First-principles data

Calculations on the SiN2 (100) surface (Pa-3) with r2SCAN yield a surface energy per unit area of 2.50 J/m².
Calculations on the Al2Au2Sr (001) surface (I4/mmm) with r2SCAN yield a surface energy per unit area of 1.02 J/m².
Calculations on the In2SbP (101) surface (I-42d) with r2SCAN+rVV10 yield a surface energy per unit area of 0.80 J/m².
Calculations on the (001) surface of stannite Cu2HgSiTe4 (I-42m) with r2SCAN+rVV10 (remark: may be polar) yield a surface energy per unit area of 0.92 J/m².
With r2SCAN, we obtain for the Cd8Pd4Na (310) surface (I4/mmm) a surface energy per unit area of 0.91 J/m².
With r2SCAN, we obtain for the Heusler TiFe2Si (110) surface (spin polarization neglected) a surface energy per unit area of 3.03 J/m².
Calculations on the AlCo6Ge (113) surface (P4/mmm) with r2SCAN yield a surface energy per unit area of 2.16 J/m².
Calculations on the Ga2Mg3Se6 (10-11) surface (R3) with r2SCAN yield a surface energy per unit area of 0.51 J/m².
Calculations on the bismuth niobate (010) surface (Pnna) with r2SCAN yield a surface energy per unit area of 0.68 J/m².
With r2SCAN, we obtain for the ZrSi2O6 (110) surface (C2/c) a surface energy per unit area of 0.96 J/m².
With r2SCAN, we obtain for the Co3FeMn4 (100) surface (Immm) a surface energy per unit area of 2.23 J/m².
Calculations on the chalcopyrite BeGeAs2 (112) surface with r2SCAN+rVV10 (remark: may be polar) yield a surface energy per unit area of 1.21 J/m².